Relaxed structures from a DFT study of interstitial He at the 1/2⟨110⟩ edge dislocation in Al (Fm-3m)

They can include metastable forms and reference structures, such as a clean host or a free molecule. Learned potentials proposed many of the starting structures, and made any amorphous part.

The defect in the perfect supercell (Al288He), relaxed in PBEsol with the first 48 atoms held:
289
Lattice="22.7141 0 0 11.357 20.8642 0 0 0 9.8355" pbc="T T T"
Al 11.357 0 0
Al 8.518 6.955 0
Al 11.357 6.955 0
Al 14.196 6.955 0
Al 22.714 13.91 0
Al 18.455 9.273 0.82
Al 26.973 9.273 0.82
Al 11.357 4.637 1.639
Al 19.875 11.591 1.639
Al 22.714 11.591 1.639
Al 25.553 11.591 1.639
Al 22.714 18.546 1.639
Al 9.937 6.955 2.459
Al 12.777 6.955 2.459
Al 11.357 2.318 3.279
Al 5.679 9.273 3.279
Al 17.036 9.273 3.279
Al 19.875 9.273 3.279
Al 25.553 9.273 3.279
Al 22.714 16.228 3.279
Al 9.937 4.637 4.098
Al 12.777 4.637 4.098
Al 21.294 11.591 4.098
Al 24.134 11.591 4.098
Al 11.357 0 4.918
Al 8.518 6.955 4.918
Al 11.357 6.955 4.918
Al 14.196 6.955 4.918
Al 22.714 13.91 4.918
Al 18.455 9.273 5.737
Al 26.973 9.273 5.737
Al 11.357 4.637 6.557
Al 19.875 11.591 6.557
Al 22.714 11.591 6.557
Al 25.553 11.591 6.557
Al 22.714 18.546 6.557
Al 9.937 6.955 7.377
Al 12.777 6.955 7.377
Al 11.357 2.318 8.196
Al 5.679 9.273 8.196
Al 17.036 9.273 8.196
Al 19.875 9.273 8.196
Al 25.553 9.273 8.196
Al 22.714 16.228 8.196
Al 9.937 4.637 9.016
Al 12.777 4.637 9.016
Al 21.294 11.591 9.016
Al 24.134 11.591 9.016
Al 5.682 0.008 0.001
Al 14.192 0.007 0
Al 17.034 0.007 0
Al 22.724 0.423 0.007
Al 5.682 6.956 0
Al 17.032 6.955 0.001
Al 19.868 6.969 0.001
Al 22.714 6.971 0
Al 25.561 6.97 0
Al 8.514 13.898 0.014
Al 11.356 13.927 0.013
Al 14.199 13.899 0.018
Al 17.042 13.903 0.002
Al 19.88 13.906 -0.001
Al 28.384 13.902 0.001
He 11.321 19.163 0.017
Al 31.27 20.844 0
Al 14.165 20.85 0.006
Al 4.266 2.321 0.819
Al 7.105 2.323 0.822
Al 9.94 2.32 0.82
Al 12.775 2.321 0.82
Al 15.61 2.322 0.821
Al 18.45 2.318 0.82
Al 7.098 9.27 0.822
Al 9.937 9.268 0.824
Al 12.776 9.268 0.824
Al 15.616 9.27 0.823
Al 21.294 9.278 0.819
Al 24.134 9.279 0.819
Al 15.621 16.228 0.822
Al 18.465 16.224 0.817
Al 21.297 16.227 0.82
Al 24.131 16.228 0.82
Al 26.96 16.224 0.817
Al 29.804 16.226 0.818
Al 9.945 16.254 0.826
Al 12.77 16.253 0.83
Al 1.473 2.449 0.852
Al 21.247 2.446 0.853
Al 5.686 4.638 1.64
Al 8.522 4.638 1.639
Al 14.193 4.638 1.639
Al 17.029 4.636 1.641
Al 8.515 11.581 1.645
Al 11.356 11.59 1.645
Al 14.197 11.581 1.647
Al 17.037 11.589 1.641
Al 28.391 11.587 1.641
Al 14.165 18.546 1.633
Al 17.046 18.546 1.637
Al 19.881 18.548 1.639
Al 25.546 18.548 1.637
Al 28.38 18.546 1.636
Al 31.265 18.541 1.627
Al 2.867 4.679 1.655
Al 19.85 4.678 1.654
Al 22.715 4.683 1.654
Al 11.37 18.395 2.024
Al 12.751 20.844 2.445
Al 32.682 20.843 2.445
Al 15.594 20.858 2.449
Al 29.835 20.859 2.448
Al 7.097 0.001 2.456
Al 9.936 0.002 2.458
Al 12.777 0.003 2.457
Al 15.619 0.002 2.456
Al 4.27 6.966 2.465
Al 7.102 6.954 2.46
Al 15.613 6.953 2.461
Al 18.444 6.964 2.466
Al 21.29 6.971 2.462
Al 24.139 6.973 2.461
Al 9.932 13.899 2.466
Al 12.781 13.9 2.47
Al 15.618 13.906 2.464
Al 18.46 13.905 2.456
Al 21.298 13.907 2.457
Al 24.129 13.907 2.457
Al 26.966 13.906 2.455
Al 29.81 13.905 2.46
Al 2.843 2.319 3.283
Al 5.678 2.317 3.277
Al 8.521 2.32 3.279
Al 14.192 2.32 3.279
Al 17.037 2.315 3.278
Al 19.874 2.318 3.283
Al 22.716 2.319 3.283
Al 8.518 9.269 3.28
Al 11.356 9.271 3.28
Al 14.197 9.269 3.282
Al 22.714 9.283 3.278
Al 14.194 16.223 3.286
Al 17.045 16.221 3.269
Al 19.882 16.226 3.274
Al 25.547 16.227 3.274
Al 28.381 16.222 3.267
Al 31.232 16.223 3.284
Al 11.356 16.124 3.387
Al 4.264 4.638 4.103
Al 7.099 4.634 4.099
Al 15.616 4.634 4.098
Al 18.453 4.637 4.104
Al 21.291 4.642 4.099
Al 24.139 4.644 4.099
Al 7.097 11.584 4.099
Al 9.935 11.582 4.101
Al 12.779 11.582 4.102
Al 15.616 11.585 4.102
Al 18.458 11.587 4.096
Al 26.97 11.587 4.095
Al 15.642 18.543 4.066
Al 18.472 18.545 4.089
Al 21.3 18.547 4.094
Al 24.127 18.547 4.096
Al 26.956 18.545 4.088
Al 29.786 18.541 4.061
Al 12.821 18.532 4.232
Al 32.61 18.528 4.226
Al 2.84 0.007 4.925
Al 5.682 0.001 4.912
Al 8.524 0.003 4.916
Al 14.193 0.004 4.916
Al 17.034 0 4.911
Al 19.877 0.006 4.924
Al 5.681 6.954 4.921
Al 17.032 6.955 4.919
Al 19.872 6.958 4.918
Al 22.714 6.972 4.907
Al 25.557 6.958 4.919
Al 8.512 13.896 4.922
Al 14.201 13.898 4.924
Al 17.048 13.896 4.913
Al 19.881 13.907 4.915
Al 25.548 13.908 4.915
Al 28.379 13.895 4.91
Al 11.356 13.866 4.958
Al 11.358 20.854 4.955
Al 1.425 2.317 5.737
Al 4.264 2.321 5.741
Al 7.102 2.322 5.737
Al 9.941 2.321 5.736
Al 12.775 2.321 5.736
Al 15.615 2.319 5.737
Al 18.453 2.319 5.744
Al 21.292 2.317 5.738
Al 7.099 9.269 5.738
Al 9.939 9.267 5.739
Al 12.776 9.267 5.74
Al 15.615 9.27 5.738
Al 21.292 9.279 5.734
Al 24.135 9.279 5.735
Al 15.647 16.204 5.722
Al 18.468 16.221 5.73
Al 21.299 16.225 5.735
Al 24.128 16.227 5.735
Al 26.957 16.221 5.729
Al 29.776 16.2 5.718
Al 9.92 16.207 5.786
Al 12.792 16.209 5.788
Al 22.715 4.68 6.531
Al 14.312 18.532 6.511
Al 17.084 18.543 6.538
Al 19.894 18.545 6.549
Al 28.341 18.544 6.535
Al 31.11 18.53 6.499
Al 2.844 4.643 6.556
Al 5.683 4.638 6.558
Al 8.518 4.638 6.558
Al 14.196 4.638 6.557
Al 17.033 4.638 6.559
Al 19.874 4.642 6.556
Al 8.519 11.58 6.56
Al 11.358 11.569 6.569
Al 14.195 11.582 6.562
Al 17.042 11.577 6.555
Al 28.385 11.576 6.554
Al 25.532 18.546 6.552
Al 11.353 18.541 6.652
Al 4.265 0.005 7.381
Al 7.106 0.004 7.372
Al 9.939 0.003 7.376
Al 12.774 0.004 7.376
Al 15.608 0.002 7.374
Al 18.45 0.002 7.383
Al 4.262 6.957 7.376
Al 7.101 6.955 7.378
Al 15.613 6.955 7.377
Al 18.452 6.958 7.376
Al 21.293 6.973 7.369
Al 24.136 6.972 7.37
Al 9.937 13.891 7.393
Al 12.774 13.894 7.395
Al 15.642 13.868 7.369
Al 18.468 13.897 7.372
Al 21.299 13.905 7.375
Al 24.128 13.905 7.375
Al 26.958 13.897 7.373
Al 29.782 13.863 7.367
Al 32.659 20.844 7.426
Al 12.769 20.85 7.424
Al 22.718 2.446 8.139
Al 2.837 2.326 8.202
Al 5.68 2.321 8.198
Al 8.517 2.319 8.196
Al 14.195 2.32 8.197
Al 17.035 2.321 8.197
Al 19.879 2.321 8.202
Al 8.519 9.271 8.2
Al 11.358 9.267 8.202
Al 14.194 9.271 8.199
Al 22.714 9.279 8.195
Al 14.282 16.13 8.174
Al 31.136 16.12 8.165
Al 17.075 16.208 8.189
Al 19.894 16.221 8.192
Al 25.534 16.221 8.193
Al 28.346 16.206 8.186
Al 11.354 16.255 8.231
Al 32.31 18.391 8.846
Al 13.103 18.408 8.867
Al 4.264 4.642 9.016
Al 7.101 4.637 9.017
Al 15.613 4.636 9.016
Al 18.451 4.641 9.016
Al 21.286 4.68 9.011
Al 24.143 4.683 9.01
Al 7.097 11.582 9.021
Al 9.939 11.587 9.026
Al 12.775 11.587 9.025
Al 15.616 11.584 9.022
Al 18.457 11.587 9.018
Al 26.97 11.587 9.017
Al 15.751 18.537 9.008
Al 18.508 18.548 9.011
Al 21.306 18.547 9.016
Al 24.12 18.549 9.016
Al 26.918 18.548 9.012
Al 29.669 18.533 9.004
Al 8.522 0.007 9.834
Al 25.547 13.907 9.834

The defect in the perfect supercell (Al288He), relaxed in PBEsol with the first 34 atoms held:
289
Lattice="22.7141 0 0 11.357 20.8642 0 0 0 9.8355" pbc="T T T"
Al 8.518 6.955 0
Al 11.357 6.955 0
Al 14.196 6.955 0
Al 22.714 13.91 0
Al 7.098 9.273 0.82
Al 18.455 9.273 0.82
Al 11.357 4.637 1.639
Al 22.714 11.591 1.639
Al 25.553 11.591 1.639
Al 9.937 6.955 2.459
Al 12.777 6.955 2.459
Al 15.616 6.955 2.459
Al 24.134 13.91 2.459
Al 5.679 9.273 3.279
Al 12.777 4.637 4.098
Al 21.294 11.591 4.098
Al 24.134 11.591 4.098
Al 8.518 6.955 4.918
Al 11.357 6.955 4.918
Al 14.196 6.955 4.918
Al 22.714 13.91 4.918
Al 7.098 9.273 5.737
Al 18.455 9.273 5.737
Al 11.357 4.637 6.557
Al 22.714 11.591 6.557
Al 25.553 11.591 6.557
Al 9.937 6.955 7.377
Al 12.777 6.955 7.377
Al 15.616 6.955 7.377
Al 24.134 13.91 7.377
Al 5.679 9.273 8.196
Al 12.777 4.637 9.016
Al 21.294 11.591 9.016
Al 24.134 11.591 9.016
Al 5.733 0.006 0
Al 14.191 0 0
Al 17.014 0 0
Al 17.033 6.958 0.001
Al 19.872 6.962 -0.001
Al 11.358 13.902 0.003
Al 14.19 13.901 0.003
Al 25.55 13.907 0
Al 28.385 13.905 -0.001
Al 1.419 2.289 0.823
Al 7.111 2.326 0.817
Al 9.944 2.32 0.819
Al 12.775 2.32 0.82
Al 15.608 2.321 0.821
Al 18.441 2.327 0.821
Al 4.289 2.363 0.83
Al 21.263 2.363 0.828
Al 9.937 9.27 0.823
Al 12.775 9.271 0.821
Al 15.612 9.271 0.821
Al 21.298 9.275 0.818
Al 24.134 9.274 0.819
Al 26.973 9.274 0.816
Al 9.905 16.182 0.81
Al 15.646 16.182 0.811
Al 18.468 16.219 0.819
Al 21.3 16.226 0.818
Al 24.134 16.226 0.819
Al 26.965 16.225 0.82
Al 29.797 16.219 0.822
Al 12.775 16.256 0.816
He 12.777 19.705 0.821
Al 2.836 4.643 1.636
Al 8.523 4.64 1.64
Al 14.193 4.638 1.639
Al 17.03 4.641 1.641
Al 22.719 4.644 1.636
Al 5.689 4.653 1.643
Al 19.864 4.653 1.642
Al 8.514 11.584 1.641
Al 11.354 11.586 1.641
Al 14.195 11.586 1.641
Al 17.037 11.584 1.64
Al 19.877 11.588 1.639
Al 28.39 11.588 1.638
Al 17.09 18.54 1.641
Al 19.894 18.546 1.639
Al 22.718 18.546 1.639
Al 25.548 18.547 1.641
Al 28.371 18.547 1.641
Al 31.176 18.54 1.639
Al 11.201 18.417 1.72
Al 14.353 18.418 1.725
Al 15.588 20.854 2.443
Al 32.676 20.856 2.445
Al 7.104 0.002 2.461
Al 9.941 0.002 2.459
Al 12.776 0.002 2.459
Al 15.61 0.002 2.462
Al 18.449 0.005 2.461
Al 4.258 6.961 2.457
Al 7.1 6.96 2.459
Al 18.452 6.961 2.46
Al 21.296 6.96 2.458
Al 24.134 6.96 2.459
Al 9.93 13.895 2.463
Al 12.774 13.898 2.453
Al 15.623 13.896 2.463
Al 18.463 13.9 2.46
Al 21.298 13.905 2.457
Al 26.969 13.907 2.459
Al 29.802 13.903 2.458
Al 1.424 0.126 2.634
Al 5.686 2.318 3.278
Al 8.522 2.322 3.277
Al 11.358 2.32 3.278
Al 14.194 2.321 3.279
Al 17.03 2.321 3.278
Al 19.867 2.319 3.279
Al 2.863 2.361 3.299
Al 22.694 2.362 3.3
Al 8.517 9.27 3.279
Al 11.355 9.269 3.281
Al 14.195 9.269 3.28
Al 17.033 9.271 3.279
Al 19.875 9.274 3.278
Al 22.716 9.276 3.278
Al 25.554 9.277 3.277
Al 11.348 16.18 3.3
Al 14.206 16.181 3.301
Al 17.05 16.214 3.281
Al 19.883 16.224 3.28
Al 22.716 16.227 3.278
Al 25.55 16.227 3.28
Al 28.381 16.224 3.281
Al 31.214 16.214 3.281
Al 7.103 4.639 4.098
Al 9.94 4.638 4.098
Al 15.613 4.638 4.098
Al 18.451 4.64 4.099
Al 24.133 4.649 4.102
Al 4.268 4.655 4.099
Al 21.286 4.656 4.099
Al 7.095 11.588 4.099
Al 9.934 11.582 4.101
Al 12.774 11.582 4.098
Al 15.616 11.582 4.099
Al 18.457 11.587 4.099
Al 26.972 11.59 4.098
Al 15.656 18.539 4.125
Al 18.47 18.541 4.102
Al 21.301 18.545 4.099
Al 24.133 18.544 4.098
Al 26.963 18.547 4.101
Al 29.795 18.541 4.104
Al 32.611 18.538 4.124
Al 12.777 18.552 4.055
Al 5.691 0.004 4.901
Al 8.524 -0.002 4.915
Al 11.361 0.001 4.916
Al 14.191 0.003 4.918
Al 17.027 0 4.918
Al 19.858 0.004 4.903
Al 5.68 6.961 4.918
Al 17.033 6.955 4.918
Al 19.871 6.962 4.918
Al 22.714 6.966 4.916
Al 25.554 6.966 4.916
Al 8.509 13.898 4.92
Al 11.353 13.887 4.924
Al 14.196 13.887 4.922
Al 17.042 13.898 4.917
Al 19.879 13.906 4.919
Al 25.549 13.909 4.919
Al 28.386 13.907 4.92
Al 2.857 0.011 4.962
Al 22.697 0.009 4.961
Al 1.42 2.328 5.747
Al 4.27 2.333 5.739
Al 7.106 2.323 5.734
Al 9.941 2.319 5.736
Al 12.776 2.32 5.737
Al 15.61 2.319 5.737
Al 18.447 2.323 5.735
Al 21.284 2.334 5.739
Al 9.937 9.269 5.738
Al 12.776 9.267 5.739
Al 15.615 9.27 5.739
Al 21.295 9.276 5.736
Al 24.134 9.279 5.736
Al 26.972 9.276 5.737
Al 9.925 16.212 5.735
Al 12.775 16.218 5.728
Al 15.624 16.212 5.736
Al 18.462 16.223 5.74
Al 21.298 16.228 5.738
Al 24.133 16.226 5.737
Al 26.968 16.227 5.739
Al 29.803 16.222 5.741
Al 11.338 18.535 6.513
Al 14.211 18.536 6.514
Al 5.685 4.647 6.555
Al 8.522 4.638 6.555
Al 14.193 4.638 6.557
Al 17.03 4.64 6.556
Al 19.867 4.648 6.558
Al 2.841 4.658 6.551
Al 22.713 4.658 6.553
Al 8.514 11.583 6.557
Al 11.354 11.579 6.559
Al 14.195 11.58 6.559
Al 17.038 11.584 6.557
Al 19.877 11.591 6.557
Al 28.39 11.59 6.557
Al 17.05 18.541 6.572
Al 19.881 18.546 6.557
Al 22.718 18.544 6.557
Al 25.548 18.545 6.559
Al 28.385 18.547 6.56
Al 31.217 18.542 6.573
Al 4.297 0.007 7.35
Al 7.113 0.004 7.371
Al 9.946 -0.001 7.374
Al 12.776 0.003 7.376
Al 15.608 0.001 7.376
Al 18.438 0.005 7.373
Al 21.253 0.006 7.35
Al 4.261 6.963 7.374
Al 7.1 6.957 7.376
Al 18.453 6.959 7.376
Al 21.294 6.963 7.376
Al 24.135 6.963 7.377
Al 9.927 13.89 7.376
Al 12.776 13.896 7.373
Al 15.623 13.89 7.376
Al 18.458 13.906 7.376
Al 21.297 13.908 7.377
Al 26.969 13.908 7.377
Al 29.805 13.906 7.377
Al 12.774 20.857 7.42
Al 5.694 2.331 8.194
Al 8.528 2.321 8.194
Al 11.36 2.319 8.195
Al 14.192 2.32 8.197
Al 17.026 2.322 8.195
Al 19.859 2.332 8.194
Al 2.847 2.366 8.174
Al 22.703 2.364 8.174
Al 8.517 9.271 8.198
Al 11.355 9.268 8.198
Al 14.194 9.27 8.197
Al 17.035 9.271 8.197
Al 19.877 9.275 8.195
Al 22.715 9.277 8.195
Al 25.555 9.276 8.194
Al 11.331 16.185 8.176
Al 14.214 16.184 8.175
Al 17.042 16.226 8.196
Al 19.878 16.225 8.197
Al 22.715 16.226 8.195
Al 25.551 16.226 8.197
Al 28.386 16.223 8.198
Al 31.222 16.227 8.197
Al 12.77 18.42 8.842
Al 7.106 4.642 9.016
Al 9.94 4.639 9.016
Al 15.612 4.641 9.018
Al 18.446 4.646 9.015
Al 21.286 4.65 9.012
Al 24.135 4.647 9.023
Al 4.265 4.65 9.012
Al 7.094 11.585 9.015
Al 9.936 11.584 9.018
Al 12.775 11.586 9.016
Al 15.613 11.586 9.017
Al 18.457 11.585 9.015
Al 26.97 11.591 9.016
Al 18.46 18.541 9.014
Al 21.299 18.544 9.012
Al 24.133 18.545 9.016
Al 26.968 18.544 9.016
Al 29.805 18.543 9.014
Al 15.59 18.554 9.03
Al 32.677 18.555 9.031
Al 8.537 -0.001 9.834
Al 11.361 -0.001 9.834
Al 19.819 0.006 9.834
Al 2.994 0.129 9.754
Al 22.557 0.126 9.751
Al 5.681 6.96 9.834
Al 22.714 6.96 9.834
Al 25.555 6.959 9.834
Al 8.505 13.892 9.832
Al 17.045 13.892 9.833
Al 19.879 13.905 9.834

The defect in the perfect supercell (Al288He), relaxed in PBEsol with the first 32 atoms held:
289
Lattice="22.7141 0 0 11.357 20.8642 0 0 0 9.8355" pbc="T T T"
Al 8.518 6.955 0
Al 11.357 6.955 0
Al 22.714 13.91 0
Al 15.616 9.273 0.82
Al 26.973 9.273 0.82
Al 11.357 4.637 1.639
Al 19.875 11.591 1.639
Al 22.714 11.591 1.639
Al 9.937 6.955 2.459
Al 12.777 6.955 2.459
Al 21.294 13.91 2.459
Al 5.679 9.273 3.279
Al 17.036 9.273 3.279
Al 9.937 4.637 4.098
Al 21.294 11.591 4.098
Al 24.134 11.591 4.098
Al 8.518 6.955 4.918
Al 11.357 6.955 4.918
Al 22.714 13.91 4.918
Al 15.616 9.273 5.737
Al 26.973 9.273 5.737
Al 11.357 4.637 6.557
Al 19.875 11.591 6.557
Al 22.714 11.591 6.557
Al 9.937 6.955 7.377
Al 12.777 6.955 7.377
Al 21.294 13.91 7.377
Al 5.679 9.273 8.196
Al 17.036 9.273 8.196
Al 9.937 4.637 9.016
Al 21.294 11.591 9.016
Al 24.134 11.591 9.016
Al 5.684 0.003 0.002
Al 8.521 0.002 0
Al 11.357 0.002 0
Al 14.19 0.002 0.004
Al 17.029 0.005 0.002
Al 5.681 6.96 0.001
Al 14.194 6.955 0.001
Al 17.032 6.961 0.001
Al 22.715 6.96 0
Al 8.51 13.895 0.005
Al 14.203 13.896 0.004
Al 17.043 13.9 0.001
Al 25.549 13.907 0.001
Al 28.382 13.903 0
Al 22.719 0.126 0.174
Al 4.266 2.319 0.819
Al 7.102 2.322 0.818
Al 9.939 2.32 0.82
Al 12.774 2.321 0.82
Al 15.611 2.321 0.819
Al 18.447 2.32 0.82
Al 1.443 2.361 0.84
Al 21.274 2.362 0.841
Al 7.098 9.27 0.821
Al 9.935 9.269 0.822
Al 12.776 9.269 0.821
Al 18.456 9.275 0.819
Al 21.296 9.276 0.819
Al 24.135 9.277 0.818
Al 9.928 16.18 0.842
Al 12.786 16.181 0.842
Al 15.63 16.214 0.823
Al 18.464 16.224 0.821
Al 21.297 16.227 0.819
Al 24.13 16.227 0.821
Al 26.961 16.224 0.822
Al 29.795 16.214 0.822
Al 5.684 4.639 1.639
Al 8.52 4.638 1.639
Al 14.193 4.638 1.639
Al 17.031 4.64 1.64
Al 22.713 4.649 1.643
Al 2.849 4.655 1.64
Al 19.866 4.656 1.64
Al 8.515 11.582 1.642
Al 11.355 11.583 1.639
Al 14.196 11.583 1.639
Al 17.038 11.588 1.64
Al 25.552 11.59 1.639
Al 28.389 11.588 1.64
Al 17.051 18.541 1.643
Al 19.882 18.545 1.64
Al 22.714 18.544 1.639
Al 25.543 18.547 1.642
Al 28.375 18.541 1.645
Al 11.358 18.552 1.596
Al 14.236 18.54 1.666
Al 31.191 18.538 1.666
Al 4.272 0.004 2.443
Al 18.439 0.004 2.444
Al 1.437 0.011 2.503
Al 7.104 -0.002 2.456
Al 9.941 0.001 2.457
Al 12.771 0.003 2.459
Al 15.608 0 2.459
Al 21.277 0.01 2.502
Al 4.261 6.962 2.459
Al 7.099 6.954 2.46
Al 15.613 6.956 2.459
Al 18.452 6.962 2.459
Al 21.295 6.966 2.457
Al 24.135 6.966 2.457
Al 9.934 13.887 2.465
Al 12.777 13.887 2.463
Al 15.622 13.898 2.458
Al 18.459 13.906 2.46
Al 24.129 13.909 2.46
Al 26.967 13.907 2.461
Al 29.804 13.898 2.461
Al 2.85 2.333 3.281
Al 5.686 2.323 3.275
Al 8.521 2.319 3.277
Al 11.356 2.32 3.279
Al 14.19 2.319 3.278
Al 17.027 2.323 3.276
Al 19.864 2.334 3.28
Al 22.714 2.328 3.288
Al 8.518 9.27 3.279
Al 11.356 9.267 3.28
Al 14.196 9.27 3.28
Al 19.876 9.276 3.277
Al 22.715 9.279 3.278
Al 25.553 9.276 3.279
Al 11.355 16.218 3.269
Al 14.205 16.212 3.277
Al 17.042 16.223 3.281
Al 19.878 16.228 3.28
Al 22.713 16.226 3.279
Al 25.548 16.227 3.28
Al 28.383 16.222 3.282
Al 31.219 16.212 3.277
Al 4.266 4.647 4.096
Al 7.102 4.638 4.096
Al 12.772 4.638 4.098
Al 15.61 4.641 4.097
Al 18.447 4.648 4.099
Al 21.293 4.659 4.094
Al 24.136 4.658 4.092
Al 7.095 11.584 4.098
Al 9.935 11.579 4.1
Al 12.776 11.58 4.1
Al 15.619 11.584 4.098
Al 18.457 11.591 4.098
Al 26.971 11.591 4.098
Al 12.792 18.536 4.055
Al 15.63 18.542 4.113
Al 18.462 18.546 4.098
Al 21.298 18.544 4.098
Al 24.128 18.545 4.1
Al 26.965 18.547 4.101
Al 29.797 18.542 4.115
Al 32.632 18.535 4.054
Al 2.877 0.007 4.892
Al 5.694 0.004 4.912
Al 8.526 -0.001 4.916
Al 11.356 0.003 4.918
Al 14.188 0.001 4.917
Al 17.019 0.005 4.914
Al 19.833 0.006 4.891
Al 5.681 6.957 4.917
Al 14.194 6.955 4.918
Al 17.032 6.959 4.917
Al 19.874 6.964 4.918
Al 22.715 6.963 4.919
Al 25.555 6.963 4.916
Al 8.507 13.89 4.917
Al 11.356 13.896 4.914
Al 14.203 13.89 4.917
Al 17.038 13.907 4.917
Al 19.877 13.909 4.918
Al 25.55 13.908 4.918
Al 28.386 13.906 4.918
Al 11.354 20.858 4.961
Al 4.274 2.331 5.735
Al 7.108 2.321 5.735
Al 9.94 2.319 5.737
Al 12.773 2.32 5.738
Al 15.606 2.323 5.736
Al 18.439 2.332 5.735
Al 1.427 2.365 5.716
Al 21.283 2.365 5.715
Al 7.098 9.272 5.739
Al 9.936 9.268 5.739
Al 12.775 9.27 5.738
Al 18.458 9.275 5.737
Al 21.296 9.277 5.736
Al 24.135 9.276 5.735
Al 9.912 16.185 5.717
Al 12.795 16.184 5.716
Al 15.622 16.227 5.737
Al 18.459 16.225 5.738
Al 21.296 16.226 5.737
Al 24.131 16.226 5.738
Al 26.967 16.223 5.739
Al 29.803 16.227 5.738
Al 11.351 18.42 6.382
Al 5.687 4.643 6.558
Al 8.52 4.639 6.557
Al 14.192 4.641 6.559
Al 17.026 4.646 6.556
Al 22.715 4.647 6.564
Al 2.845 4.651 6.553
Al 19.866 4.65 6.553
Al 8.517 11.584 6.559
Al 11.355 11.586 6.557
Al 14.194 11.586 6.558
Al 17.038 11.586 6.556
Al 25.551 11.591 6.557
Al 28.389 11.585 6.556
Al 17.04 18.541 6.555
Al 19.879 18.544 6.554
Al 22.713 18.545 6.557
Al 25.548 18.544 6.557
Al 28.385 18.543 6.555
Al 14.17 18.554 6.571
Al 31.258 18.556 6.572
Al 1.573 0.128 7.296
Al 21.137 0.127 7.292
Al 4.313 0.006 7.377
Al 7.117 -0.001 7.375
Al 9.941 -0.001 7.376
Al 12.771 0 7.377
Al 15.595 0.001 7.377
Al 18.4 0.006 7.375
Al 4.261 6.961 7.376
Al 7.1 6.957 7.378
Al 15.613 6.958 7.377
Al 18.453 6.962 7.376
Al 21.294 6.96 7.375
Al 24.136 6.959 7.375
Al 9.939 13.902 7.38
Al 12.77 13.902 7.379
Al 15.625 13.893 7.374
Al 18.459 13.905 7.375
Al 24.13 13.907 7.377
Al 26.965 13.905 7.376
Al 29.8 13.892 7.373
Al 5.692 2.326 8.194
Al 8.524 2.32 8.196
Al 11.355 2.32 8.197
Al 14.188 2.321 8.198
Al 17.021 2.328 8.197
Al 22.713 2.29 8.2
Al 2.869 2.363 8.206
Al 19.843 2.363 8.205
Al 8.518 9.271 8.2
Al 11.356 9.271 8.197
Al 14.193 9.271 8.198
Al 19.878 9.275 8.195
Al 22.715 9.275 8.195
Al 25.553 9.274 8.193
Al 14.226 16.183 8.187
Al 17.048 16.219 8.195
Al 19.881 16.226 8.195
Al 22.714 16.226 8.196
Al 25.545 16.225 8.197
Al 28.377 16.219 8.199
Al 31.2 16.182 8.187
Al 11.356 16.257 8.193
He 11.355 19.703 8.197
Al 7.103 4.641 9.017
Al 12.773 4.638 9.015
Al 15.61 4.641 9.017
Al 21.299 4.644 9.013
Al 24.131 4.644 9.013
Al 4.269 4.653 9.02
Al 18.444 4.653 9.019
Al 7.095 11.584 9.017
Al 9.935 11.586 9.017
Al 12.776 11.586 9.017
Al 15.618 11.585 9.017
Al 18.458 11.589 9.015
Al 26.971 11.588 9.015
Al 15.67 18.54 9.017
Al 18.475 18.546 9.016
Al 21.299 18.547 9.016
Al 24.128 18.547 9.017
Al 26.951 18.547 9.018
Al 29.756 18.54 9.016
Al 12.933 18.419 9.101
Al 32.494 18.416 9.097
Al 19.876 6.96 9.834
Al 25.553 6.961 9.834
Al 11.354 13.899 9.829
Al 19.878 13.906 9.834
Al 14.168 20.854 9.82
Al 31.256 20.856 9.822
